When rhombohedral Ca3LiO6Os (R-3c, rhombohedral) is calculated with rev-vdW-DF2, the longitudinal speed of sound is 6.01 km/s, the transverse speed of sound is 3.38 km/s and the Debye temperature is 488 K.